DFT results

Formula; Space group; Case; Method; Remark; Core-level Ge 2p binding-energy shift (relative to the perfect crystal) [eV]
diamond-cubic Ge; Fd-3m; Mg on Ge's site, at the measured lattice, charge -2, atom: Ge with 3 Ge at 2.42 to 2.43 Å and 1 Mg at 2.50 Å, 2.5 Å from the defect; HSE06 ΔSCF on r²SCAN geometries; "such values missed their lab check; one k-point can split like atoms by about 0.3 eV"; -1.17